Computed values

compound, space group, system, theory, remark, result
rhombohedral Ge1 S4 Sb2, R3m, -, LDA, doubtful: the gap is so narrow that the bands may be crossed or inverted, calculated smallest valence-to-conduction band gap at the same k-point 0.197 eV
rhombohedral potassium chromium platinum fluoride (K4CrPtF12), R-3m, -, PBE, -, E_f -2.45 eV/atom
cubic titanium palladium silicide (TiPdSi), F-43m, -, PET-OMat-S (machine-learned potential), -, cell volume per atom 16.9 A^3/atom
Ga3Al2InN6, P31m, -, PBEsol, -, ε(0) 10.4
Ti2CSn MAX phase, P63/mmc, "(0001) biaxial strain, ε = +1.6%", PBEsol, -, density of states N(E) averaged over approximately EF ± 0.2 eV 0.461 states/eV per atom; strain energy 7.475 meV/atom; half-trace of the in-plane stress tensor (compression negative) 4.962 GPa
In4GaSbAs4, I-4m2, -, PET-OMAD-S (machine-learned potential), without LO-TO splitting, highest-frequency Γ mode without LO–TO splitting 232 cm-1
cubic Ir-Fe-Sn compound Ir2FeSn, Fm-3m, -, r²SCAN, -, density of states N(E) averaged over approximately EF ± 0.2 eV 1.078 states/eV per atom; average vF 2.680 10⁵ m/s; spin polarisation of the electronic states near the Fermi level -57.24 %; max. atomic spin moment ms 3.241 Bohr magnetons
tetragonal lanthanum cobalt copper antimonide (La2CoCuSb4), P-4m2, "(001) biaxial strain, ε = -1.5%", PBEsol, doubtful, max. atomic spin moment ms 0.858 Bohr magnetons
orthorhombic ordered InTe0.5S0.5, Ima2, -, PBEsol, -, softest optical mode frequency at q = 0 (negative if unstable) -39.61 cm-1
MnCoNi6, R-3m, -, LDA (VWN), -, net magnetic moment μ 0.92 μ_B/atom
MnSnN2, P3m1, -, rev-vdW-DF2, -, lattice parameter a 3.150 Å; unit-cell parameter c 6.852 Å; volumetric mass density 5.688 g/cm3; avg. NN distance rNN 1.930 Å; minimum first-shell distance around N 1.825 Å; longest N–X distance (X = first-shell neighbor) 1.871 Å
thortveitite-type Mn2V2O7, -, "(100) biaxial strain, ε = +3%", PW91, -, net magnetic moment μ 0.91 μ_B/atom